Computed values

Ga at the Σ13 (320)[001] STGB in fcc Cu, one impurity atom per 0.69 nm² by RPBE (remark: the same calculation in r2SCAN missed its lab check) -> E_seg at the most favorable segregation site, relative to a substitutional site in bulk Cu (negative if bound) -0.16 eV